{"compound": "glassy In2O3", "system": "In atom (bonded to 6 O at 2.09 to 2.34 Å), undefected host, quenched structure no. 7", "method": "r2SCAN", "remark": "such values missed their lab check, which had only other elements; a learned potential made the glass", "C_Q(¹¹⁵In) [MHz]": -282, "EFG tensor asymmetry": 0.33}
{"compound": "amorphous indium gallium zinc oxide with an atomic ratio of In:Ga:Zn = 2:1:2", "system": "In atom (bonded to 6 O; 3.86 Å from the defect) at an O vacancy holding one H (charge +1; as H on metal; the missing O was bonded to 2 Ga and 1 Zn; nearest metals Ga at 1.7 Å, Zn at 2.1 Å, Ga at 2.8 Å, Zn at 2.9 Å and In at 3.4 Å)", "method": "r2SCAN", "remark": "such values missed their lab check, which had only other elements; a learned potential made the glass; includes a lasting rearrangement of the glass", "C_Q(¹¹⁵In) [MHz]": 202, "EFG tensor asymmetry": 0.68}
{"compound": "amorphous indium gallium zinc oxide with an atomic ratio of In:Ga:Zn = 2:1:3", "system": "In atom (neighbours O at 2.15, 2.18, 2.20 and 2.21 Å; H at 1.74 Å; nearest metal Zn at 3.00 Å; 1.74 Å from the defect) at an O vacancy holding two H (charge 0; as two H on metals; the missing O was bonded to 4 In; nearest metals In at 2.2 Å, In at 2.3 Å, In at 2.4 Å, In at 2.8 Å and Zn at 3.0 Å)", "method": "LAK on r2SCAN geometries", "remark": "such values missed their lab check, which had only other elements; a learned potential made the glass", "C_Q(¹¹⁵In) [MHz]": -283, "EFG tensor asymmetry": 0.81}
{"compound": "indium gallium oxide (amorphous, 1 In per 2 Ga)", "system": "In atom (bonded to 6 O at 2.06 to 2.63 Å), undefected host, quenched structure no. 6", "method": "HSE06 on r2SCAN geometries", "remark": "such values missed their lab check, which had only other elements; a learned potential made the glass", "C_Q(¹¹⁵In) [MHz]": -261}
{"compound": "indium zinc oxide (amorphous, 1 In per 1 Zn)", "system": "In atom (bonded to 6 O; 2.73 Å from the defect) at an O vacancy with one H 2.2 Å away (charge -1; as H on metal; the missing O was bonded to 2 In and 1 Zn; the metals nearest to the vacant site are In at 1.6 Å, In at 1.8 Å, Zn at 2.3 Å, In at 3.2 Å and In at 3.3 Å)", "method": "LAK on r2SCAN geometries", "remark": "such values missed their lab check, which had only other elements; a learned potential made the glass; the structure isn't a minimum in HSE06; it may ionize in a larger cell; metals trap two of the electrons, and in HSE06 such forms are almost never as stable as charge +1", "C_Q(¹¹⁵In) [MHz]": 100}
{"compound": "indium gallium oxide (amorphous, 3 In per 1 Ga)", "system": "In atom (bonded to 5 O; 3.47 Å from the defect) at an O vacancy (charge 0; the missing O was bonded to 4 In; nearest metals In at 1.7 Å, In at 2.3 Å, In at 2.6 Å, In at 2.7 Å and Ga at 2.9 Å)", "method": "HSE06 on r2SCAN geometries", "remark": "such values missed their lab check, which had only other elements; a learned potential made the glass; it may ionize in a larger cell", "C_Q(¹¹⁵In) [MHz]": -166}
{"compound": "indium zinc oxide (amorphous, 5 In per 1 Zn)", "system": "In atom (neighbours O at 2.10, 2.15, 2.21 and 2.25 Å; H at 1.83 Å; nearest metal In at 3.53 Å; 1.83 Å from the defect) at an O vacancy holding two H (charge 0; as two H on metals; the missing O was bonded to 3 In; nearest metals In at 2.0 Å, In at 2.1 Å, In at 2.2 Å, In at 3.3 Å and Zn at 3.3 Å)", "method": "HSE06 on r2SCAN geometries", "remark": "such values missed their lab check, which had only other elements; a learned potential made the glass; the sign means little, as η is near 1", "C_Q(¹¹⁵In) [MHz]": 264, "EFG tensor asymmetry": 0.90}
{"compound": "indium gallium oxide (amorphous, 2 In per 1 Ga)", "system": "In atom (bonded to 6 O; 3.37 Å from the defect) at an O vacancy (charge 0; the missing O was bonded to 2 In and 1 Ga; nearest metals Ga at 1.6 Å, In at 2.0 Å, In at 2.6 Å, In at 3.1 Å and In at 3.4 Å)", "method": "LAK on r2SCAN geometries", "remark": "such values missed their lab check, which had only other elements; a learned potential made the glass", "C_Q(¹¹⁵In) [MHz]": -181}
{"compound": "amorphous indium gallium zinc oxide with an atomic ratio of In:Ga:Zn = 5:1:6", "system": "In atom (bonded to 5 O; to 6 O without the defect; 2.47 Å from the defect) at an O vacancy holding one H (charge +1; as H on metal; the missing O was bonded to 2 In and 2 Zn; nearest metals Zn at 1.7 Å, In at 2.0 Å, In at 2.6 Å, Zn at 2.8 Å and Zn at 3.0 Å)", "method": "LAK on r2SCAN geometries", "remark": "such values missed their lab check, which had only other elements; a learned potential made the glass", "C_Q(¹¹⁵In) [MHz]": 218}
{"compound": "indium gallium oxide (amorphous, 1 In per 5 Ga)", "system": "In atom (bonded to 5 O; 3.67 Å from the defect) at an O vacancy (charge 0; the missing O was bonded to 1 In and 2 Ga; nearest metals Ga at 1.4 Å, In at 1.7 Å, Ga at 2.6 Å, Ga at 3.5 Å and Ga at 3.5 Å)", "method": "HSE06 on r2SCAN geometries", "remark": "such values missed their lab check, which had only other elements; a learned potential made the glass; includes a lasting rearrangement of the glass", "C_Q(¹¹⁵In) [MHz]": 169}
{"compound": "amorphous indium gallium zinc oxide with an atomic ratio of In:Ga:Zn = 4:1:1", "system": "In atom (bonded to 6 O at 2.13 to 2.46 Å), undefected host, quenched structure no. 6", "method": "r2SCAN", "remark": "such values missed their lab check, which had only other elements; a learned potential made the glass", "C_Q(¹¹⁵In) [MHz]": 201, "EFG tensor asymmetry": 0.21}
{"compound": "amorphous indium gallium zinc oxide with an atomic ratio of In:Ga:Zn = 3:1:2", "system": "In atom (bonded to 5 O; 2.76 Å from the defect) at interstitial H (charge -1; as a hydroxyl; nearest metals Zn at 2.6 Å, In at 2.8 Å, Ga at 2.8 Å, In at 2.8 Å and Zn at 2.9 Å)", "method": "LAK on r2SCAN geometries", "remark": "such values missed their lab check, which had only other elements; a learned potential made the glass; it may ionize in a larger cell; metals trap two of the electrons, and in HSE06 such forms are almost never as stable as charge +1", "C_Q(¹¹⁵In) [MHz]": -119}